Formula, Symmetry, System, Functional, Remark, Result
HfZrO₄, Pc, "Ti_Hf-Y_Zr, polar orthorhombic phase, alternating Hf/Zr (001) layers, charge state -1", r2SCAN, -, "O Bader charge (mean of 2 atoms, 3.1 Å from defect centre) -1.33 e; Q_O (Bader, single atom at r = 3.3 Å from the defect centre) -1.33 e; Q_O (Bader, single atom at r = 3.5 Å from the defect centre) -1.34 e; Q_O (Bader, single atom at r = 3.7 Å from the defect centre) -1.35 e; Q_O (Bader, single atom at r = 3.8 Å from the defect centre) -1.32 e; Q_O (Bader, single atom at r = 3.9 Å from the defect centre) -1.31 e"
AlAs, F4̄3m, "compressed along the [110] axis, cell otherwise free to relax", r2SCAN, not checked against measurements; in r2SCAN an instability sets in before the peak, ideal compressive strength (first maximum of the true stress) 28.9 GPa; nominal compressive strain at the stress maximum 18 %; theoretical strength as a fraction of the modulus of elasticity E 0.245
α-cristobalite SiO₂(101) surface with 4.9 single silanol groups per nm², -, "band of the Si-O stretch of OH bonded to Si (the higher in wavenumber of 2 such; one mode per cell) at the reacting site after the step O-H* + HfCp(NMe2)3 → O-Hf(C5H5)(NMe2)2* + HNMe2, computational cell 1.6 nm² in area", rev-vdW-DF2, the product may have lower forms, mean bond distance of the stretching bonds 1.623 Å
reaction Ni(tmeda)(CH3)Cl* → Ni(tmeda)Cl* + CH3* on Al-terminated Ni2Al3(10-11), -, tmeda: tetramethylethylenediamine, rev-vdW-DF2, -, r(Ni···C) of the scissile bond in the transition structure 3.40 Å; modulus of the imaginary harmonic frequency of the transition structure on a rigid slab 145 cm-1; net Bader charge of the adsorbate at the transition state -2.93 e; zero-point energy contribution to the forward activation barrier -0.04 eV
amorphous In-Zn mixed oxide with a molar In-to-Zn ratio of 1:3, -, "In atom (bonded to 5 O at 2.09 to 2.28 Å), pristine, quenched model 5", HSE06 on r²SCAN geometries, "such values missed their lab check, which had only other elements; a learned potential made the glass", ¹¹⁵In nuclear quadrupole coupling constant (C_Q) 177 MHz
"In-Ga-Zn oxide (amorphous, 1:2:1 metal atomic ratio)", -, "Zn atom (bonded to 3 O; 3.40 Å from the defect) at an O vacancy holding two H (charge 0; as two H on metals; the missing O was bonded to 2 Ga and 1 Zn; nearest metals Zn at 1.7 Å, Ga at 1.9 Å, Ga at 2.1 Å, Ga at 3.1 Å and Zn at 3.3 Å)", HSE06 on r²SCAN geometries, such values missed their lab check; a learned potential made the glass, ⁶⁷Zn quadrupole coupling constant (C_Q) 55.1 MHz
bare Pt(111), -, "ordered monolayer of the thiol C2H6S (R-SH → RS* + ½ H2, R = ethyl), 4.28 molecules per nm², 2 per cell", optB88-vdW on rev-vdW-DF2 geometries, this kind of calculation missed its lab check; such changes were mostly too negative; noisy by about 0.05 eV, ΔWF upon coating -2.23 eV
C_O with added H near the a-Al₂O₃/a-InGaZnO₄ interface, -, 2.8 angstroms inside the InGaZnO₄ (amorphous) from interface 1, HISS, one site in one model; one charge is only metastable; the glass itself may hold the carrier; the passivant doesn't stay bonded at the defect; includes a wider rearrangement of the stack; an unsure charge correction; its depth differs with its charge; the same calculation in HSE06 missed its lab check, "Et − Ev (+7/+5), a-InGaZnO₄ 3.57 eV"
Zr-N cleavage by aqueous HF₂⁻ etchant on surface-oxidized Zr nitride (surface cluster model ZrF₃-NH₂), -, "with 3 extra explicit water molecules and 1 M etchant, route where the new group first attaches to the metal", DLPNO-CCSD(T)/CBS//B3LYP-D4 plus ωB97M-V/SMD solvation, this method missed its lab check; includes the metal's uptake of water; the metal may hold too few waters, "relative free energy of the product complex (PC) at 25 °C, with the sum of the isolated reactants set to zero -216.5 kJ mol⁻¹"
amorphous In-Ga-Zn oxide (In:Ga:Zn = 1:3:6), -, "O atom (bonded to 2 In and 2 Zn; 2.78 Å from the defect) at an O vacancy holding two H (charge +2; as one H on metal and a hydroxyl; the missing O was bonded to 3 In and 1 Zn; nearest metals In at 2.2 Å, In at 2.4 Å, Zn at 2.5 Å, In at 3.1 Å and In at 3.2 Å)", HSE06 on r²SCAN geometries, such values missed their lab check; a learned potential made the glass, ¹⁷O quadrupolar coupling constant C_Q 3.25 MHz
complex of one oxygen vacancy and 2 hydrogen atoms near the interface of amorphous SiO₂ with the β-Ga₂O₃(2̄01) substrate, -, "β-Ga₂O₃, 1.0 Å from interface 1", r2SCAN, one site in one model; not checked against measurements, binding energy (positive if bound) relative to 2 separate atoms of interstitial H 5.2 Å into the β-Ga2O3 (Fermi level at the CBM of β-Ga2O3) 1.65 eV
short-circuited CoSi₂(001)/Hf₀.₅Zr₀.₅O₂(001)/CoSi₂(001) capacitor with a ferroelectric Pca2_1 film and Si-terminated electrodes, -, "8 cation planes thick, ordered alloy, fluorite-type CoSi2 strained to fit the film, abrupt single-domain model, polarization counted from cubic fluorite, with 1/2 O added for each outermost cation at its top interface", PBEsol with a finer k-mesh on r²SCAN+rVV10 geometries, not checked against measurements; the electrode is strained by up to 5.1%, energy difference between the two polarisation directions (upward minus downward) -0.01 J m⁻²
CH on Se's site in free-standing monolayer 1T-SnSe2, -, -, HSE06, -, q_max (stable charge states) 1 e; q_min (stable charge states) -1 e
ScSi(s) formation via ScBr₃(g) + 5/2 SiH₃Cl(g) → ScSi(s) + 3/2 SiBr₂(g) + 5/2 H₂(g) + 5/2 HCl(g), -, -, ωB97M(2) with measured sublimation enthalpies and rev-vdW-DF2's formation energy of the solid, the same calculation in ωB97M-V missed its lab check, ΔrH(298 K) 4.12 eV
monoclinic HfO2, P21/c, "interstitial Fe, net spin 3 μB at charge +1 and 2 μB at charge 0", HISS, from an extrapolated curve; such values missed their lab check, structural relaxation energy of the q = 0 state from the atomic positions of the q = +1 state 1.12 eV
zinc-blende GeSi, -, "Crᵢ center, ordered structure, charge state +1, 5 unpaired electrons, free-carrier scattering neglected, defect concentration 1 × 10²⁰ cm⁻³", PBEsol (partly with r²SCAN force constants) + T-matrix and Boltzmann transport, "the same calculation in r2SCAN missed its lab check on dopants that give free carriers; leaves out scattering by the defect's spin or reorientation; the real, disordered material conducts heat much less well", defect contribution to the mean phonon scattering rate at 0.5 THz 0.013 ns⁻¹; defect contribution to the mean phonon scattering rate at 1 THz 0.28 ns⁻¹; defect contribution to the mean phonon scattering rate at 1.5 THz 2.7 ns⁻¹; defect contribution to the mean phonon scattering rate at 2 THz 46 ns⁻¹; defect contribution to the mean phonon scattering rate at 3 THz 43 ns⁻¹; defect contribution to the mean phonon scattering rate at 4 THz 54 ns⁻¹
amorphous In-Ga mixed oxide with a molar In-to-Ga ratio of 3:1, -, "O atom (bonded to 3 In and 1 Ga; 3.10 Å from the defect) at interstitial H (charge +1; as a hydroxyl; nearest metals In at 2.4 Å, In at 2.6 Å, In at 2.6 Å, In at 2.8 Å and In at 2.9 Å)", r2SCAN, "not checked against measurements; a learned potential made the glass; without the cell's charged background, about 0.2 eV higher per unit of positive charge; with the core hole its sign may differ", initial-state O 1s core-level binding energy shift relative to the O average in the defect-free film 1.03 eV; initial-state O 1s core-level binding energy shift relative to the same atom in the defect-free structure 0.19 eV
diamond cubic Si, -, "Al_Si-Te_Si, lowest-energy configuration for each charge state", DD-r²SCAN, -, "(1+/0) charge transition level above the VBM 0.98 eV; linear pressure coefficient of ε(+1/0) − E_VBM -8 meV/GPa; d(EC − ET)/dp, +1/0 level -9 meV/GPa"
"Al(CH₃)₃ on the CH₃CH(CH₃)O-modified Al₃Ti(110) slab (aluminum termination, initial CH₃CH(CH₃)O surface density 3.6 per nm²)", -, slab area 1.4 × 10⁻¹⁴ cm² per cell, rev-vdW-DF2, an adsorbed state may be short-lived, d_Al–C of the adsorbed species 1.97 Å
Ga vacancy with added 3 H near the interface of Al2O3 on As-terminated In0.5Ga0.5As(001), -, "5.4 Å deep in In₀.₅Ga₀.₅As, interface 1, top As-terminated In₀.₅Ga₀.₅As(001)/Al₂O₃ interface", TASK, one site in one model; shallow levels aren't counted, charge state stable throughout the band gap of In₀.₅Ga₀.₅As 0.00 e
C_O with added H near the a-Al₂O₃/a-InGaZn₄O₇ interface, -, 0.3 angstroms inside the Al₂O₃ (amorphous) from interface 1, HSE06, one site in one model; the passivant doesn't stay bonded at the defect; a nearby site is lower; a lower state of another sort isn't counted; includes a wider rearrangement of the stack; an unsure charge correction; this method missed its lab check, "Et − Ev (+7/+3), a-InGaZn₄O₇ 1.94 eV"
In₂O₃ (amorphous), -, "In atom (bonded to 5 O at 2.10 to 2.20 Å), pristine, quenched model 6", r2SCAN, "such values missed their lab check, which had only other elements; a learned potential made the glass", ¹¹⁵In nuclear quadrupole coupling constant (C_Q) -177 MHz; quadrupolar asymmetry parameter ηQ 0.81
homogeneous gas-phase protolytic reaction between Ru(NH₂)₂F₃ and NH₃ producing Ru(NH₂)₃F₂ and HF, -, -, r²SCAN-D4//ωB97X-D3(BJ), the same calculation in ωB97M-V missed its lab check on activation energies; the saddle lies below the separated products, activation enthalpy ΔH‡ at 298 K for the doublet pathway from isolated reactants -5.9 kJ mol⁻¹
homogeneous gas-phase protolytic reaction between PtF₆ and H₂O₂ producing Pt(OOH)F₅ and HF, -, -, ωB97M-V//ωB97X-D3(BJ), "this method missed its lab check on transition metals' reaction enthalpies; a species has a lower, rearranged form; strong spin-orbit coupling is left out", enthalpy change from reactants to products at 298 K -193.4 kJ mol⁻¹; ΔGr at 1 bar and 100 °C -195.1 kJ mol⁻¹; ΔGr at 1 bar and 200 °C -195.4 kJ mol⁻¹; ΔGr at 1 bar and 300 °C -195.9 kJ mol⁻¹; ΔGr at 1 bar and 400 °C -196.4 kJ mol⁻¹
Ta2C, P-3m1, "Ir migration by the vacancy mechanism, on Ta's site, paired with a vacancy of Ta", PBEsol on r²SCAN geometries, not checked against measurements; activation energies built on it missed their lab check, "Em in the (001) plane 2.77 eV; upper-bound activation energy for migration in three dimensions 3.53 eV; highest transition-state energy among the impurity hops, referenced to the ground-state impurity–vacancy complex 2.72 eV"
reactant complex (RC) for the insertion reaction Ta(CH₃)₃Cl₂ + GeH₂ → Ta(GeH₂CH₃)(CH₃)₂Cl₂ in the gas phase, -, singlet spin state, ωB97X-D3(BJ), -, S − S(separated reactants) at 298 K and 1 bar -178.3 J/(mol K); tantalum–hydrogen interatomic distance (shorter additional reactant–reactant bond) 2.00 Å; Mayer bond order of the shorter additional Ta-H bond between the two reactants 0.33; length of the longer additional bond between the reactants (Ta-H) 2.04 Å; bond order (Mayer) of the longer extra tantalum–hydrogen bond joining the two reactants 0.30; Cl–Ge distance for the extra bond between the two reactants 2.29 Å
Ge dangling bond (backed by three Ge) with added OH near the HfO₂/Ge(001) interface, -, "bottom interface Ge(001)/HfO₂, no. 2, 0.6 Å on the Ge side", r2SCAN, one site in one model; one charge is only metastable; a lower structure may be missing; the passivant also bonds to other atoms; the passivant doesn't stay bonded at the defect; the defect moves or rebonds away from this site; the same calculation in HSE06 missed its lab check, "E(-1/-2) − EV, with EV of Ge 0.48 eV"
gas-phase reaction Ru(C2H5)Cp(CO)2 + Si(OH)(OSiH3)3 → Ru(OSi(OSiH3)3)Cp(CO)2 + C2H6, -, second reactant: a molecular model of a lone silanol; surface modeled: silica, ωB97M-V//ωB97X-D3(BJ), -, "κ_Eckart (highest TS, 100 °C) 1.8; κ_Eckart (highest TS, 200 °C) 1.4; κ_Eckart (highest TS, 300 °C) 1.3; κ_Eckart (highest TS, 400 °C) 1.2"
otherwise bare GaAs(110), -, "reaction PH3(g) + Cl* → PH2* + HCl(g) (exchange with a surface group; the molecule's H atom bonds to the surface group's Cl atom, and the rest of the molecule stays on the surface) at a surface Ga atom, H bonded to a neighbouring As, A = 1.35 nm² per cell", rev-vdW-DF2//r²SCAN+rVV10, not checked against measurements; a lower path may exist; the barrier may be largely the molecule's release from another site, "activation barrier from the adsorbed state 1.47 eV; ETS relative to separated reactants 0.61 eV; Ea,rev (from adsorbed products) 0.01 eV; overall energy barrier including desorption (largest rise from any state to a later one) 1.81 eV"
O vacancy with added H near the amorphous HfO₂/amorphous InGaZnO₄ interface, -, 0.8 angstroms inside the InGaZnO₄ (amorphous) from interface 1, TASK, one site in one model; the glass itself may hold the carrier; the passivant doesn't stay bonded at the defect; includes a wider rearrangement of the stack; the same calculation in HSE06 missed its lab check, "Et − Ev (+3/+1), a-InGaZnO₄ 2.44 eV"
"TiN/AlN/TiN stack in short circuit ((0001)-oriented wurtzite film, Ti-terminated (111) electrodes)", -, "8 cation planes thick, rock-salt TiN strained to fit the film, abrupt single-domain model, with 1/3 N added for each outermost cation at its top interface, polarized away from the top interface, planes counted from the interface that the polarization points away from", r²SCAN+rVV10, not checked against measurements, cation ⟨q_Bader⟩ in cation layer 1 2.40 e; cation ⟨q_Bader⟩ in cation layer 2 2.39 e; cation ⟨q_Bader⟩ in cation layer 3 2.40 e; cation ⟨q_Bader⟩ in cation layer 4 2.40 e; cation ⟨q_Bader⟩ in cation layer 5 2.40 e; cation ⟨q_Bader⟩ in cation layer 6 2.40 e
reaction Ir(MeCp)(chd)* → Ir(cyclo[CH2CHCHCHCHCH])(MeCp)* + H* on Ir(211) precovered with 7.7 NH per nm², -, "1.82 nm² cell, chd: 1,3-cyclohexadiene", RPBE//rev-vdW-DF2, "an adsorbate's ring lies on the surface, and has nearly left its metal; the barrier may be far too high, as the path may not begin at the reactant's lowest pose; the barrier may be too low, as DFT didn't follow the whole path; DFT didn't follow the whole path; the reactant is unbound in this method, so this means little", Ea from the adsorbed reactant 1.57 eV